Compound, Case, Functional, Remark, a_iso(¹¹⁵In) [MHz], ¹¹⁵In HFCC (smallest-magnitude principal component) [MHz], Intermediate-magnitude principal value of the ¹¹⁵In hyperfine tensor [MHz], ¹¹⁵In HFCC (largest-magnitude principal component) [MHz]
low-density non-crystalline InGaZnO4 (mass density 5.53 g/cm³), "In atom (neighbours O at 2.10, 2.11, 2.11, 2.15 and 2.23 Å; nearest metal Zn at 3.03 Å; 5.03 Å from the defect) at an O vacancy (charge +1; the missing O was bonded to 3 In and 1 Ga; nearest metals In at 1.8 Å, Ga at 2.0 Å, In at 2.5 Å, In at 2.6 Å and Zn at 3.2 Å)", r2SCAN meta-GGA, not checked against measurements; a learned potential made the glass; this method's Ga and In couplings were 30 to 70% too small in two measured radicals; the isotropic part lacks core polarization; this form is never the stable one in HSE06, 157, 153, 153, 163